First-principles data

Q: What does HSE06 give for Ba4MgCdBi4 [Cm] (remark: doubtful: it includes the strain energy of another functional's geometry)?
A: The energy of mixing from Ba2MgBi2 and Ba2CdBi2 in the Cmc21 structure is 0.106 meV/atom.